Computed values

r²SCAN+rVV10 gives CaRuO₄ (space group I4₁/a, no. 88) an enthalpy of formation of -1.83 eV per atom.
DFT-PBEsol gives fergusonite lutetium niobate (space group C2/c, no. 15) a lowest q = 0 optical phonon frequency ν_opt (minus sign if imaginary) of 110.5 cm-1, an average κL at 300 K of 4.780 W/(m K) and an orientation-averaged phonon thermal conductivity at 300 K for isotopically pure material of 4.781 W/(m K).
HSEsol predicts that B2 NiMn (space group Pm-3m) (+1.6% uniaxial strain along [110]) has a net magnetic moment μ of 2.50 μB/atom.
WC gives Cd₂GeSiP₄ (space group I-4, no. 82) (remark: doubtful: it includes the strain energy of another functional's geometry) an enthalpy of formation of -0.15 eV per atom.
DFT-r2SCAN gives CaLaN₄ (space group C2, no. 5) (lattice fixed to that of SrLaN₄) a mean nearest-neighbour distance of 1.627 angstrom and a mean Ca-site bond distance (CN = 10) of 2.718 angstrom.
BEEF-vdW gives Zr₂CN₄ (space group P-3m1, no. 164) a hole effective mass (harmonic mean over directions) of 1.967 m_0.
DFT-r2SCAN predicts that NbRhGe (space group F-43m) (+1% uniaxial strain along [110]) has a calculated minimum vertical band gap of 1.247 eV.
DFT-r2SCAN predicts that CdHgZnS₃ (space group P3m1, no. 156) has a mass per unit volume of 5.577 g/cm3, a mean nearest-neighbour distance of 2.440 angstrom, a lattice parameter a of 4.032 angstrom, a c of 10.03 angstrom and a mean S-site bond distance (CN = 4) of 2.486 angstrom.
DFT-r2SCAN predicts that MgZr₄Cu (space group P4/mmm, no. 123) has a phonon-limited in-plane resistivity ρab at 300 K of 52.77 micro-ohm cm, a phonon-limited electrical resistivity ρc at 300 K of 128.6 micro-ohm cm, an EPC constant λ of 0.476 and an electronic mean free path ℓ at 300 K of 3.846 nm.
DFT-PBEsol predicts that BaPb₃Se₄ (space group Cmmm, no. 65) has a B0 of 50 GPa.
PET-OMat-S (machine-learned potential) predicts that GaAl2As2Sb (space group I-4m2) has a V/N of 25.8 Å3/atom.
DFT-HSE06 predicts that Zr₂CoSi₂ (space group C2/m, no. 12) (ε_[010] = +1.6%, uniaxial) has a density of states within about 0.2 eV of the Fermi energy of 0.446 states/eV per atom, a strain energy per atom of 2.522 meV per atom and a uniaxial stress (tension positive) of 3.391 GPa.
DFT (LDA) gives LiHfIrSi (space group F-43m) a calculated minimum vertical band gap of 2.270 eV.
SevenNet-l3i5 (machine-learned potential) gives NbW5 (space group P-3m1) a shear modulus (VRH average) of 78.06 GPa, a Young's modulus (Voigt–Reuss–Hill average) of 215.2 GPa, a C11 of 402.8 GPa, a C12 of 249.9 GPa, a C13 of 239.8 GPa and a C33 of 394.0 GPa.
PET-OMAD-S (machine-learned potential) gives In₃AlN₂SbP (space group Cm, no. 8) a shear modulus (VRH average) of 29.74 GPa, a Young's modulus (Voigt–Reuss–Hill average) of 79.36 GPa, a highest phonon frequency at q = 0 for the cell used in the calculation of 648.9 cm-1, a Voigt-Reuss-Hill Poisson ratio ν_VRH of 0.334, a speed of sound (longitudinal, polycrystalline) of 4.627 km/s and a polycrystalline shear wave velocity of 2.308 km/s.
DFT-HSE06 gives Ba₂CaPbTe₄ (space group P2/m, no. 10) a calculated electronic band gap of 2.56 eV.
DFT-HSE06 predicts that InAl₂P₂Sb (space group I-4m2, no. 119) (under an applied pressure of 4 GPa) has a calculated minimum vertical band gap of 1.719 eV.
DFT-PBEsol gives Cs₃RbTlBr₅ (space group P1, no. 1) a shear modulus (VRH average) of 5.80 GPa, a Young's modulus (Voigt–Reuss–Hill average) of 15.13 GPa, a highest phonon frequency at q = 0 for the cell used in the calculation of 89.49 cm-1, a ΔE_mix vs. I4 Cs₄TlBr₅ and I4 Rb₄TlBr₅ of 2.835 meV per atom, a Voigt-Reuss-Hill Poisson ratio ν_VRH of 0.305 and a speed of sound (longitudinal, polycrystalline) of 2.218 km/s.
DFT-r2SCAN gives CsNaHgF₆ (space group P312, no. 149) a density of states within about 0.2 eV of the Fermi energy of 1.210 states/eV per atom.
r²SCAN-L predicts that IrPTe (space group Pmn2₁, no. 31) has an enthalpy of formation of -0.48 eV per atom.
WC predicts that Ca2Zn2O2SeTe (space group P3m1) has a calculated electronic band gap of 0.82 eV.
r²SCAN+rVV10 predicts that Ta₂VRu₃Co₃Pt₃ (space group P-1, no. 2) has a calculated electronic band gap of 0.00 eV.
DFT-HSE06 gives Cd₂Sn₂SSe₃ (space group P3m1, no. 156) an enthalpy of formation of -0.45 eV per atom.
MACE-MPA-0 (machine-learned potential) predicts that Ti₃MoSi₂ (space group Fmm2, no. 42) (remark: without LO-TO splitting) has a highest phonon wavenumber at q = 0 (without LO–TO splitting) of 347 cm-1.